Simulation summary

| Formula | Case | Theory | Remark | Maxwellian electron-impact ionization rate coefficient at Te = 2 eV [m³/s] | Maxwellian electron-impact ionization rate coefficient at Te = 3 eV [m³/s] | Maxwellian electron-impact ionization rate coefficient at Te = 5 eV [m³/s] | Maxwellian electron-impact ionization rate coefficient at Te = 10 eV [m³/s] |
|---|---|---|---|---|---|---|---|
| gaseous Mg(vinyl)Cl | name: chloro(vinyl)magnesium | binary-encounter-Bethe (BEB) theory on Hartree-Fock orbitals with an ωB97M-V threshold | not checked against measurements | 3.2e-16 | 2.7e-15 | 1.7e-14 | 8.3e-14 |
| gaseous Nb(NtBu)F2 | name: (tert-butylimido)difluoroniobium | binary-encounter-Bethe (BEB) theory on Hartree-Fock orbitals with an ωB97M-V threshold | not checked against measurements; Hartree-Fock's electronic state may differ from DFT's | 3.7e-16 | 2.8e-15 | 1.9e-14 | 1.1e-13 |
| gaseous GeMe2F2 | name: difluorodimethylgermane | binary-encounter-Bethe (BEB) theory on Hartree-Fock orbitals with an ωB97M-V threshold | not checked against measurements | 7e-17 | 8.2e-16 | 7.4e-15 | 5.1e-14 |
| gaseous GeH2(CF3) | name: dihydrido(trifluoromethyl)germanium | binary-encounter-Bethe (BEB) theory on Hartree-Fock orbitals with an ωB97M-V threshold | not checked against measurements | 1.6e-16 | 1.2e-15 | 7.8e-15 | 4.4e-14 |
| gaseous ScF2 | name: scandium difluoride | binary-encounter-Bethe (BEB) theory on Hartree-Fock orbitals with an ωB97M-V threshold | not checked against measurements; Hartree-Fock's electronic state may differ from DFT's | 5.7e-16 | 2.5e-15 | 1e-14 | 4e-14 |
| gaseous Si(allyl)H3 | name: (allyl)silane | binary-encounter-Bethe (BEB) theory on Hartree-Fock orbitals with an ωB97M-V threshold | not checked against measurements | 2.8e-16 | 2.3e-15 | 1.5e-14 | 8e-14 |
| gaseous SnMe2I2 | name: diiododimethyltin | binary-encounter-Bethe (BEB) theory on Hartree-Fock orbitals with an ωB97M-V threshold | not checked against measurements | 9.2e-16 | 6.6e-15 | 3.8e-14 | 1.7e-13 |
| gaseous AlCl2(NHMe) | name: dichloro(methylamido)aluminium | binary-encounter-Bethe (BEB) theory on Hartree-Fock orbitals with an ωB97M-V threshold | not checked against measurements | 2.6e-16 | 2.3e-15 | 1.7e-14 | 9.2e-14 |
| gaseous MnO(OH) | name: hydroxooxomanganese | binary-encounter-Bethe (BEB) theory on Hartree-Fock orbitals with an ωB97M-V threshold | not checked against measurements; its ionization threshold is unsure; Hartree-Fock's electronic state may differ from DFT's; spin-contaminated | 8e-17 | 7.8e-16 | 5.9e-15 | 3.5e-14 |
| gaseous InMe2(NSi2H6) | name: (disilylamido)dimethylindium | binary-encounter-Bethe (BEB) theory on Hartree-Fock orbitals with an ωB97M-V threshold | not checked against measurements | 5e-16 | 4.1e-15 | 2.7e-14 | 1.4e-13 |
| gaseous TiCpF | name: (cyclopentadienyl)fluorotitanium | binary-encounter-Bethe (BEB) theory on Hartree-Fock orbitals with an ωB97M-V threshold | not checked against measurements; Hartree-Fock's electronic state may differ from DFT's | 7.3e-16 | 4.2e-15 | 2.2e-14 | 1e-13 |
| gaseous CH2FCF3 | name: 1,1,1,2-tetrafluoroethane | binary-encounter-Bethe (BEB) theory on Hartree-Fock orbitals with an ωB97M-V threshold | not checked against measurements; its ionization threshold is unsure | 1.3e-17 | 2.2e-16 | 2.8e-15 | 2.5e-14 |
| gaseous MgMe | name: methylmagnesium | binary-encounter-Bethe (BEB) theory on Hartree-Fock orbitals with an ωB97M-V threshold | not checked against measurements | 1.4e-15 | 6e-15 | 2.3e-14 | 7.6e-14 |
| gaseous CoFCl2 | name: dichlorofluorocobalt | binary-encounter-Bethe (BEB) theory on Hartree-Fock orbitals with an ωB97M-V threshold | not checked against measurements; Hartree-Fock's electronic state may differ from DFT's | 7.9e-17 | 9.6e-16 | 8.4e-15 | 5.3e-14 |
| gaseous MnBr(CO)3 | name: bromotricarbonylmanganese | binary-encounter-Bethe (BEB) theory on Hartree-Fock orbitals with an ωB97M-V threshold | not checked against measurements; its ionization threshold is unsure; Hartree-Fock's electronic state may differ from DFT's | 3.1e-16 | 2.4e-15 | 1.5e-14 | 8.3e-14 |
| gaseous SO(OH)2 | name: sulfurous acid | binary-encounter-Bethe (BEB) theory on Hartree-Fock orbitals with an ωB97M-V threshold | not checked against measurements | 6.1e-17 | 6.5e-16 | 5.4e-15 | 3.6e-14 |
| gaseous Al(iBu)3 | name: triisobutylaluminium (TIBA) | binary-encounter-Bethe (BEB) theory on Hartree-Fock orbitals with an ωB97M-V threshold | not checked against measurements | 8.2e-16 | 6.5e-15 | 4.4e-14 | 2.4e-13 |
| gaseous SnF2 | name: tin difluoride | binary-encounter-Bethe (BEB) theory on Hartree-Fock orbitals with an ωB97M-V threshold | not checked against measurements | 6.1e-17 | 6e-16 | 4.7e-15 | 2.9e-14 |
| gaseous Rh(Me-amd)(cod) | name: (1,5-cyclooctadiene)(N,N'-dimethylacetamidinato)rhodium | binary-encounter-Bethe (BEB) theory on Hartree-Fock orbitals with an ωB97M-V threshold | not checked against measurements; Hartree-Fock's electronic state may differ from DFT's | 1.6e-15 | 9.8e-15 | 5.5e-14 | 2.7e-13 |
| gaseous RuCp | name: (cyclopentadienyl)ruthenium | binary-encounter-Bethe (BEB) theory on Hartree-Fock orbitals with an ωB97M-V threshold | not checked against measurements; Hartree-Fock's electronic state may differ from DFT's | 1.7e-15 | 8.2e-15 | 3.6e-14 | 1.5e-13 |
| gaseous Zn(OSiMe3)2 | name: bis(trimethylsiloxo)zinc | binary-encounter-Bethe (BEB) theory on Hartree-Fock orbitals with an ωB97M-V threshold | not checked against measurements | 3.8e-16 | 3.8e-15 | 2.9e-14 | 1.7e-13 |
| gaseous GaS | name: gallium monosulfide | binary-encounter-Bethe (BEB) theory on Hartree-Fock orbitals with an ωB97M-V threshold | not checked against measurements | 5.1e-16 | 3.4e-15 | 1.7e-14 | 7.1e-14 |
| gaseous Ge(OMe) | name: methoxogermanium | binary-encounter-Bethe (BEB) theory on Hartree-Fock orbitals with an ωB97M-V threshold | not checked against measurements | 8.8e-16 | 4.1e-15 | 1.7e-14 | 6.8e-14 |
| gaseous YEtCl2 | name: dichloro(ethyl)yttrium | binary-encounter-Bethe (BEB) theory on Hartree-Fock orbitals with an ωB97M-V threshold | not checked against measurements; Hartree-Fock's electronic state may differ from DFT's | 4.3e-16 | 3.5e-15 | 2.3e-14 | 1.1e-13 |
| gaseous MgH | name: magnesium monohydride | binary-encounter-Bethe (BEB) theory on Hartree-Fock orbitals with an ωB97M-V threshold | not checked against measurements | 1.2e-15 | 5.2e-15 | 1.9e-14 | 5.9e-14 |
| gaseous InMe3(thf) | name: trimethyl(tetrahydrofuran)indium | binary-encounter-Bethe (BEB) theory on Hartree-Fock orbitals with an ωB97M-V threshold | not checked against measurements | 8e-16 | 5.4e-15 | 3.2e-14 | 1.7e-13 |
| gaseous GeClBr3 | name: tribromochlorogermane | binary-encounter-Bethe (BEB) theory on Hartree-Fock orbitals with an ωB97M-V threshold | not checked against measurements | 3.1e-16 | 3.1e-15 | 2.3e-14 | 1.2e-13 |
| gaseous CrH | name: chromium monohydride | binary-encounter-Bethe (BEB) theory on Hartree-Fock orbitals with an ωB97M-V threshold | not checked against measurements; Hartree-Fock's electronic state may differ from DFT's | 4.7e-16 | 2.6e-15 | 1.2e-14 | 4.4e-14 |
| gaseous ZrOBr2 | name: dibromooxozirconium | binary-encounter-Bethe (BEB) theory on Hartree-Fock orbitals with an ωB97M-V threshold | not checked against measurements; Hartree-Fock's electronic state may differ from DFT's | 2.7e-16 | 2.6e-15 | 1.8e-14 | 9.4e-14 |
| gaseous Ni(acac) | name: (acetylacetonato)nickel | binary-encounter-Bethe (BEB) theory on Hartree-Fock orbitals with an ωB97M-V threshold | not checked against measurements; Hartree-Fock's electronic state may differ from DFT's | 6.7e-16 | 3.8e-15 | 2e-14 | 9.8e-14 |
| gaseous Co(CO)2(NO)(NH3) | name: amminedicarbonyl(nitrosyl)cobalt | binary-encounter-Bethe (BEB) theory on Hartree-Fock orbitals with an ωB97M-V threshold | not checked against measurements; its ionization threshold is unsure; Hartree-Fock's electronic state may differ from DFT's; spin-contaminated | 4.2e-16 | 2.4e-15 | 1.3e-14 | 7.1e-14 |
| gaseous RhH(PF3)2 | name: hydridobis(trifluorophosphine)rhodium | binary-encounter-Bethe (BEB) theory on Hartree-Fock orbitals with an ωB97M-V threshold | not checked against measurements; Hartree-Fock's electronic state may differ from DFT's | 2.9e-16 | 2.2e-15 | 1.4e-14 | 8.2e-14 |